A surface Hf atom (bonded to 3 O and 4 F, and to O of the adsorbate; 2.2 Å below the adsorbate-free surface's top heavy atom) beside intact adsorbed RuO4 on monoclinic HfO2 (-111) surface after fluorination (18.3 × 10¹⁴ F atoms/cm²) (at a coverage of 0.76/nm²) was studied in HSE06 ΔSCF on r2SCAN+rVV10 geometries (remark: its lab check passed, but had no case like this; the surface is metastable, as it has a lower form; a bond of the surface opens; less sure for a transition metal in a compound), where its core-level Hf 4f7/2 binding-energy shift (relative to the substrate's own line) equals 1.06 eV.